transition-state theory on optB88-vdW//r²SCAN+rVV10 (no better than guessing on published processes) gives the initial uptake of (cyclopentadienyl)tris(dimethylamido)hafnium after the inhibitor 3-hexyne (100 Pa; a layer with a one-molecule gap in each cell wherever it stays) on bare Cu(111) vs. a-HfO2 (6.7 OH/nm²) (precursor pressure of 10 Pa) (remark: r2SCAN+rVV10 missed its lab check on sticking probabilities; first steps on ideal surfaces, not a film's selectivity; one patch of a glass that a learned potential made; this approach missed its lab check on selectivity; uptake on Cu(111) is rough) a log10 of the ratio of the uptake rate on Cu(111) to that on HfO2 at 150 °C of -0.1, a log10 of the ratio of the uptake rate on Cu(111) to that on HfO2 at 250 °C of -0.8 and a log10 of the ratio of the uptake rate on Cu(111) to that on HfO2 at 350 °C of -1.6.